First-principles data

free-standing (001) slab of polar orthorhombic (Pca21) Hf0.5Zr0.5O2 with 6 cation layers, polarization along c, Hf and Zr on alternating planes, (1×2) surface cell of 53 Å² with 3 OH⁻ bound to the positive side and 3 H⁺ to the negative side by r2SCAN on r2SCAN+rVV10 geometries (remark: not checked against measurements; sensitive to the arrangement of H) → vacuum level at the polarization's positive face minus that at its negative face 0.65 eV
free-standing (111) slab of polar orthorhombic (Pca21) HfO2 with 5 cation layers, polar axis along c, 4 O replaced by NH on each surface per 45 Å² cell by PBEsol on r2SCAN+rVV10 geometries (remark: not checked against measurements; sensitive to the arrangement of H) → vacuum level at the polarization's positive face minus that at its negative face -1.46 eV
free-standing (011) slab of polar orthorhombic (Pca21) ZrO2 with 8 cation layers, polar along c, each face carrying 4 H2O per 38 Å² surface cell by r2SCAN+rVV10 (remark: not checked against measurements; some molecules are loosely bound and turn easily; sensitive to the arrangement of H) → vacuum level at the polarization's positive face minus that at its negative face -0.87 eV
free-standing wurtzite (P6_3mc) AlN(0001) slab with 10 cation layers, bare surfaces by PBEsol on r2SCAN+rVV10 geometries (remark: not checked against measurements; unsure, as the film's gap is nearly or fully closed in r2SCAN+rVV10) → vacuum level at the polarization's positive face minus that at its negative face -2.28 eV